{"formula": "Na₅Au₁₀Ga₁₆", "sg": "P6₃/m", "xc": "r²SCAN, with independent particles", "film k at 193 nm": 1.69, "film RI at 193 nm": 0.96}
{"formula": "V₇Mo", "sg": "R3̄m", "xc": "r²SCAN, with independent particles", "film k at 193 nm": 2.37, "film RI at 193 nm": 0.69, "thickness for OD 3 at 193 nm [nm]": 48}
{"formula": "Bi2Sb2Se3", "sg": "R-3m", "xc": "r²SCAN+D4, with independent particles", "film k at 193 nm": 1.37, "film RI at 193 nm": 0.90}
{"formula": "Sb₄Se₂S", "sg": "R3̄m", "xc": "r²SCAN+D4, with independent particles", "film k at 193 nm": 1.69, "film RI at 193 nm": 0.91}